{"compound": "GeSi2C3", "space_group": "Cmc21", "method": "r²SCAN", "shear modulus [GPa]": 188, "Young's modulus [GPa]": 437}
{"compound": "rhombohedral Pa2CBr", "space_group": "R-3m, #166", "method": "r2SCAN+rVV10", "density [g/cm³]": 11.66, "energy above competing phases [meV/atom]": 54, "cohesive energy [eV/atom]": 6.54, "states at Fermi level [per eV per atom]": 0.97}